DFT results

Within DFT-PBE, the manganese iron germanide Mn4Fe7Ge4 in P-43m, #215 is found to have a density of 8.28 g/cm³, an energy above competing phases of 36 meV/atom, a cohesive energy of 4.40 eV/atom and a states at Fermi level of 0.88 per eV per atom.